We ran r2SCAN+U+rVV10 on MoBrCl$_3$ [P-1] and found that its net magnetization is 0.0 μB per atom.
We ran HSE06 on BaAg$_2$C$_4$ [P6/mmm] and found that its computed electronic band gap is 0.9 eV.
When TlMn$_2$F$_6$ [I-4m2] is calculated with r2SCAN+U, the V/N is 15 Å^3/atom.
When Ti$_2$AgAl [I4/mmm] is calculated with optB86b-vdW, the ΔE$_f$ is -0.2 eV atom⁻¹.
We ran G₀W₀@r2SCAN on Na$_3$RhH$_4$ [I4/mmm] and found that its computed E$_g$,dir − E$_g$ (G0W0, no excitonic effects) is 0.02 eV.
We ran r2SCAN on ThNiBeSi$_2$ [I-4m2] and found that its modulus of rigidity (G) is 46 GPa and its tensile modulus is 124 GPa.
When EuPdSn$_2$ [Cmcm] is calculated with r2SCAN, the density is 8.51 g/cc, the energy relative to competing phases is -26 meV/atom, the cohesive energy of the solid is 3.93 eV atom⁻¹ and the N(E$_F$) is 0.45 per eV per atom.
We ran r2SCAN+rVV10 on CaPb$_6$Ti$_7$O$_{21}$ [P4mm] and found that its ΔE$_f$ is -2.7 eV atom⁻¹.
When MnOs [Pm-3m] is calculated with r2SCAN, the density is 15.13 g/cc, the cohesive energy of the solid is 5.73 eV atom⁻¹ and the N(E$_F$) is 0.436 per eV per atom.
We ran r2SCAN on LiO$_3$ [Cmc2$_1$] and found that its maximum local magnetic moment is 0.29 Bohr magnetons, its μ$_{0M}$ is 0.00 T and its E(lowest non-FM order) − E(FM) is -16 meV per magnetic atom.
When CaSO$_3$ [Pnma] is calculated with PBE, the V/N is 14 Å^3/atom.
We ran PBEsol on Rb$_5$Au$_3$S$_4$ [C2] and found that its ΔE$_f$ is -0.8 eV atom⁻¹.